Compound, Case, Theory, Remark, Peak retarding force on the recoiling silicon atom [eV/Å], Outward normal displacement of Si at peak force [Å], Angle between the flight direction and the surface normal as the Si comes clear [°], Surface-parallel component of the Si kinetic energy at escape [eV], Substrate kinetic energy as the silicon atom escapes from the surface [eV], Maximum substrate atom displacement at the moment of Si escape [Å]
a-SiO2 bearing 4.1 Si–CH3 groups per nm², "recoil ejection of Si from the surface, kick along the outward normal to the Si atom, which has 4 Si-O bonds to the surface and lies 5.60 Å below the highest atom, 1.45 nm² cell at 0 K, one trajectory after a recoil of 28.22 eV", r2SCAN molecular dynamics, a learned potential made the glass, 12.28, 0.63, 16, 0.09, 4.07, 1.78